Simulation summary

ωB97X-D3(BJ) run on transition state of the gas-phase abstraction Ru(cymene)(tmm) + OH → Ru(cyclo[C(CH(CH3)2)CHCHC(CH2)CHCH])(tmm) + H2O, doublet path; cymene: p-cymene, tmm: trimethylenemethane finished: modulus of the imaginary frequency ω‡ = 1525 cm^-1, length of the additional Ru-O bond between the two reactants = 2.15 Å, Mayer bond order of the additional Ru–O bond between the two reactants = 0.45, sum of Hirshfeld charges on the atoms of the first reactant = 0.16 e, net spin population (α − β) on the first reactant moiety = 0.93